Simulation summary

crystal, symmetry, system, theory, remark, result
"SiO2(101) (α-cristobalite, single SiOH: 4.9 nm⁻²)", -, "N atom (in C10H23MoN3; bonded to C and Mo; accepting an H bond from O; one of 2 alike) of the adsorbed product of the step O-Mo(NtBu)2(NMe2)* + O → O-Mo(NtBu)2(NMeCH2)* + OH (earlier: Mo(NtBu)2(NMe2)2 binds at O-H and loses NMe2 as HNMe2), adsorbed at an areal density of 0.61/nm²", r²SCAN ΔSCF on r²SCAN+rVV10 geometries, not checked against measurements; the product may have lower forms, core-level N 1s binding-energy shift (relative to N bonded to C and Mo in gaseous Mo(NtBu)2(NMe2)2) 0.57 eV; initial-state part of the N 1s shift (relative to N bonded to C and Mo in gaseous Mo(NtBu)2(NMe2)2) 1.08 eV; final-state (screening) part of the N 1s shift (relative to N bonded to C and Mo in gaseous Mo(NtBu)2(NMe2)2) -0.51 eV
GaN, -, "Al_{Ga}-v_{Ga} pair, charge -3, atom: N with 1 Al at 1.79 Å and 2 Ga at 1.85 Å, 1.8 Å from the defect", r²SCAN ΔSCF, such values missed their lab check, N 1s binding energy shift with respect to the pristine bulk -2.73 eV; initial-state N 1s binding-energy shift with respect to the pristine crystal -2.93 eV; core-hole screening component of the nitrogen 1s XPS chemical shift vs. the defect-free crystal 0.20 eV
AlN, -, "B_{Al}-O_{N} pair, charge +1, atom: N with 1 B at 1.53 Å and 3 Al at 1.96 to 1.98 Å, 1.5 Å from the defect", HSE06 ΔSCF on r²SCAN geometries, such values missed their lab check, N 1s binding energy shift with respect to the pristine bulk 1.31 eV
β-Si3N4, P63/m, "vacancy of N, charge -3, on the N site with 3 Si at 1.73 to 1.74 Å, atom: N with 3 Si at 1.67 to 1.87 Å, 3.0 Å from the defect", PBEsol ΔSCF on r²SCAN geometries, such values missed their lab check, N 1s binding energy shift with respect to the corresponding site in the pristine bulk -2.43 eV; N 1s core-level binding energy shift relative to the average over N sites in the perfect crystal -2.33 eV
"Si(100)-(2×1), with one OH and one H on each dimer, and every OH on the same side of the row", -, "N atom (in C5H9N2, which has no bond to the surface; bonded to 3 C; one of 2 alike) of reacted 1,3-dimethylimidazol-2-ylidene (turned into C5H9N2 (with H from the slab, with no bond to the surface)), coverage 0.85 per nm²", HSE06 ΔSCF on r²SCAN+rVV10 geometries, "not checked against measurements; other products may be lower; less sure, as electrons probably drifted into a level that the hole pulls down", core-level N 1s binding-energy shift (relative to N bonded to 3 C in gaseous IMe) 1.05 eV
bare monoclinic HfO2(-111), -, "N atom (in C4H12NSi; bonded to H, C and Si, and to Hf of the surface) of reacted SiH2(NHtBu)2 (split into C4H12NSi (on Hf and O) and C4H10N (on Hf)), coverage 0.76 per nm²", r²SCAN ΔSCF on r²SCAN+rVV10 geometries, not checked against measurements; other products may be lower, "core-level N 1s binding-energy shift (relative to N bonded to H, C and Si in gaseous SiH2(NHtBu)2) 1.01 eV; initial-state part of the N 1s shift (relative to N bonded to H, C and Si in gaseous SiH2(NHtBu)2) 2.24 eV; final-state (screening) part of the N 1s shift (relative to N bonded to H, C and Si in gaseous SiH2(NHtBu)2) -1.23 eV"
"Mo(110), with half a layer of O in threefold hollows (2×1)", -, "N atom (bonded to 2 C and Hf) of intact adsorbed HfCp(NMe2)3, coverage 0.89 per nm²", PBEsol ΔSCF on r²SCAN+rVV10 geometries, "not checked against measurements; at best metastable, as a reacted form is lower; the hole is probably overscreened in this small cell", "shift in nitrogen 1s binding energy from that of nitrogen bonded to 2 C and Hf in cyclopentadienyltris(dimethylamido)hafnium vapour, on adding the work function of the surface without the adsorbate 0.25 eV"
pristine iridium (111) substrate, -, "N atom (bonded to H and 2 C, and to Ir of the surface) of intact adsorbed HNMe2, adsorbed at an areal density of 0.98/nm²", PBEsol ΔSCF on r²SCAN+rVV10 geometries, not checked against measurements, "core-level N 1s binding-energy shift (relative to N bonded to H and 2 C in gaseous HNMe2, after adding the adsorbate-free surface's work function) 0.67 eV"